Computed values

Within HSE06, a Cr-for-Si substitution in zinc blende Ge<sub>0.5</sub>Si<sub>0.5</sub> [F-43m] (remark: less sure for a partly filled d or f shell; this method missed its lab check) is found to have a transition level above valence band (0/-1) of 0.63 eV and a transition level below conduction band (0/-1) of 0.46 eV.
Within DD-RSH-CAM, a F interstitial defect in ordered Hf<sub>0.5</sub>Zr<sub>0.5</sub>O<sub>2</sub> [Cmmm] (remark: a lower state may be missing; the guest may have taken a host atom's site; this method missed its lab check) is found to have a transition level above valence band (+1/-1) of 2.85 eV and a transition level below conduction band (+1/-1) of 3.60 eV.
Within r²SCAN+rVV10, Y_ad on free-standing ML InSe (remark: such values missed their lab check) is found to have a transition level above valence band (+2/+1) of -0.06 eV, a transition level below conduction band (+2/+1) of 2.13 eV and a transition level relative to the vacuum level (+2/+1) of -6.33 eV.
Within r2SCAN, the N_O defect in a-In-Ga-Zn-O with a cation ratio of In:Ga:Zn = 1:4:1 (on a host O site, original nearest neighbours Ga (1.83 Å), Ga (1.87 Å) and In (2.25 Å)) (remark: a learned potential made the glass; not checked against measurements, and a related check on crystals missed; one site in one model) is found to have a transition level above valence band (+1/-1) of 1.08 eV.
An As-for-O substitution in sinoite (Si<sub>2</sub>ON<sub>2</sub>) was studied in DD-RSH-CAM (remark: the host's gap may be too wide; this method missed its lab check), where its transition level above valence band (+3/+2) equals 1.52 eV, its transition level below conduction band (+3/+2) equals 6.59 eV, its transition level above valence band (+2/+1) equals 1.78 eV, its transition level below conduction band (+2/+1) equals 6.33 eV, its transition level above valence band (+1/0) equals 2.25 eV and its transition level below conduction band (+1/0) equals 5.85 eV.
Within dielectric-dependent range-separated hybrid r²SCAN, In_Sn defect in a free-standing 1T-SnSe<sub>2</sub> monolayer (remark: the defect holds the carrier little better than the perfect sheet does; such values missed their lab check) is found to have a transition level above valence band (+2/+1) of 0.13 eV, a transition level below conduction band (+2/+1) of 2.23 eV and a transition level relative to the vacuum level (+2/+1) of -6.91 eV.
Within HSE06, amorphous indium gallium zinc oxide (In:Ga:Zn = 1:2:1 in atomic ratio) with interstitial oxygen (at a site where it rests at charge 0 as a peroxide ion, with O bonded to Zn at 2.00 Å, Zn at 2.03 Å, Zn at 2.14 Å, and O bonded to Ga at 2.03 Å) (remark: a learned potential made the glass; not checked against measurements, and a related check on crystals missed; one site in one model) is found to have a transition level above valence band (0/-2) of 1.76 eV.
Within HSE06, a substitutional O atom in Si (remark: a less sure level) is found to have a transition level above valence band (0/-1) of 0.83 eV and a transition level below conduction band (0/-1) of 0.31 eV. As measured, Si (Fd-3m) has a defect level above the valence band of 0.41 eV (for O, acceptor) and a defect level below the conduction band of 0.16 eV (for O, acceptor (-/0), off-centre substitutional site).
an extra In atom in porous organosilicate dielectric (SiCOH) with 2 CH3 : 3 Si (lowest-energy site per supercell, averaged over supercells) was studied in r2SCAN (remark: not checked against measurements; the glass is a bond-switching model), where its transition level above valence band (+1/0) equals 4.22 eV.
Within HSE06 + a hydrogenic model with r²SCAN's band mass, interstitial K in beta-Ga2O3 [C2/m] (remark: a lower state may be missing; the host's gap may be too narrow; this method missed its lab check) is found to have a transition level above valence band (+1/0) of 4.19 eV and a transition level below conduction band (+1/0) of 0.03 eV.
Within G0W0@r²SCAN + r²SCAN+rVV10 relaxation energies, a Hf-for-W substitution in 2H-WSe<sub>2</sub> [P6<sub>3</sub>/mmc] (remark: spin-orbit coupling matters here, and is left out; less sure for a partly filled d or f shell; not converged with the cell's size; not checked against measurements) is found to have a transition level above valence band (-1/-2) of 0.79 eV.
Within r2SCAN, a vacant O site paired with a vacant O site in monoclinic ZrO<sub>2</sub> (most stable geometry for each charge state) (remark: its two charges lie on unlike sites or axes; not checked against measurements) is found to have a transition level above valence band (0/-1) of 3.93 eV, a pressure coefficient of the transition level's height above the valence band (0/-1) of 8 meV/GPa and a pressure coefficient of the transition level's depth below the conduction band (0/-1) of -7 meV/GPa.
Within HSEsol, a Hf-for-In substitution paired with a Zn-on-Ga antisite in InGaZnO<sub>4</sub> [P2/m] (ordered cation arrangement, most stable geometry at each charge q) (remark: not checked against measurements) is found to have a transition level above valence band (+1/0) of 0.33 eV, a pressure coefficient of the transition level's height above the valence band (+1/0) of -13 meV/GPa and a pressure coefficient of the transition level's depth below the conduction band (+1/0) of 36 meV/GPa.
Within G0W0@r²SCAN + r²SCAN relaxation energies, a Ge-for-Ca substitution in α-CaF<sub>2</sub> (remark: a charge may not be stable; an unsure finite-size correction; the host's gap may be too narrow; not converged with the cell's size; not checked against measurements) is found to have a transition level above valence band (-3/-4) of 10.91 eV.
Within PBEsol on r²SCAN geometries, an extra Cu atom in amorphous Zr2Al2O7 (mean over cells' lowest sites) (remark: not checked against measurements; a learned potential made the glass) is found to have a transition level above valence band (+2/+1) of 1.25 eV.
A Co interstitial defect in baddeleyite-type HfO<sub>2</sub> (net spin moment: 2 μB for charge +1, 1 μB for charge 0, metastable defect configuration for charge 0) was studied in HSE06, where its transition level above valence band (+1/0) equals 4.75 eV and its transition level below conduction band (+1/0) equals 0.97 eV.
S_Se defect in a free-standing 1T-ZrSe<sub>2</sub> monolayer was studied in HSE06 (remark: the defect holds the carrier little better than the perfect sheet does; such values missed their lab check), where its transition level above valence band (+2/0) equals -0.48 eV, its transition level below conduction band (+2/0) equals 1.69 eV and its transition level relative to the vacuum level (+2/0) equals -6.66 eV.
Mn on Ge's site in rutile GeO2 [P42/mnm] (in its lowest form at each charge) was studied in DD-r²SCAN (remark: not checked against measurements), where its transition level above valence band (0/-1) equals 3.06 eV, its pressure coefficient of the transition level's height above the valence band (0/-1) equals 36 meV/GPa and its pressure coefficient of the transition level's depth below the conduction band (0/-1) equals 16 meV/GPa.
Within HSE06 + a hydrogenic model with r²SCAN's band mass, interstitial Al in zinc-blende GaSb [F-43m] (remark: an unsure finite-size correction; a lower state may be missing; spin-orbit coupling matters here, and is left out; this method missed its lab check) is found to have a transition level above valence band (+1/0) of 0.88 eV and a transition level below conduction band (+1/0) of 0.00 eV.
Te on As's site in zinc-blende AlAs [F-43m] was studied in HSE06 + a hydrogenic model with r²SCAN's band mass (remark: this method missed its lab check), where its transition level above valence band (+1/0) equals 2.05 eV and its transition level below conduction band (+1/0) equals 0.04 eV.
Ni_Se defect in a free-standing 1T-PtSe<sub>2</sub> monolayer was studied in dielectric-dependent range-separated hybrid r²SCAN (remark: an unsure charge correction; such values missed their lab check), where its transition level above valence band (-1/-2) equals 2.65 eV, its transition level below conduction band (-1/-2) equals -0.18 eV and its transition level relative to the vacuum level (-1/-2) equals -3.79 eV.
B on N's site in BN [F-43m] (in its lowest form at each charge) was studied in HSE06 (remark: not checked against measurements), where its transition level above valence band (-1/-2) equals 3.87 eV, its pressure coefficient of the transition level's height above the valence band (-1/-2) equals 5 meV/GPa and its pressure coefficient of the transition level's depth below the conduction band (-1/-2) equals -2 meV/GPa.
Within DD-RSH-CAM, a substitutional Ba atom in cubic diamond (C) (remark: not converged with the cell's size) is found to have a transition level above valence band (+2/+1) of 1.51 eV, a transition level below conduction band (+2/+1) of 4.04 eV, a transition level above valence band (+1/0) of 1.92 eV, a transition level below conduction band (+1/0) of 3.64 eV, a transition level above valence band (0/-1) of 3.74 eV and a transition level below conduction band (0/-1) of 1.82 eV.
A C-for-F substitution in rutile MgF<sub>2</sub> was studied in r²SCAN with HSE06 band edges (remark: the host's gap may be too narrow), where its transition level above valence band (-1/-2) equals 9.15 eV and its transition level below conduction band (-1/-2) equals 0.31 eV.